{"formula": "InGaZnO4 with an amorphous structure", "case": "O atom (bonded to 2 In and 1 Zn; 3.25 Å from the defect) at an O vacancy (charge 0; the missing O was bonded to 2 In, 1 Ga and 1 Zn; nearest metals Ga at 1.4 Å, In at 2.0 Å, Zn at 2.5 Å, In at 2.7 Å and Zn at 3.2 Å)", "xc": "r2SCAN", "remark": "such values missed their lab check; a learned potential made the glass", "¹⁷O quadrupole coupling C_Q (eQV_zz/h) [MHz]": 5.77, "EFG asymmetry parameter η": 0.44}